Simulation summary

* Mn3Co3Pt2 (space group P4mm, No. 99), -2.4% uniaxial strain parallel to [110]: r2SCAN meta-GGA (remark: not the ground state) density of states within about 0.2 eV of the Fermi level 0.540 states/eV per atom, spin polarisation near the Fermi level -34.15 %, largest spin moment on one atom 3.810 μB
* HfMoSi (space group Ima2, No. 46): DFT (PBEsol) density of states within about 0.2 eV of the Fermi level 0.559 states/eV per atom, Drude plasma energy (mean over directions) 2.278 eV, resistivity times mean free path, ρλ (mean over directions) 29.63 10⁻¹⁶ Ω m²
* K3Au3Bi2 (space group P-6m2, No. 187): DFT (PBEsol) density of states within about 0.2 eV of the Fermi level 0.317 states/eV per atom
* TaVCSn (space group Pmm2, No. 25), P = 10 GPa: DFT (PBEsol) density of states within about 0.2 eV of the Fermi level 0.545 states/eV per atom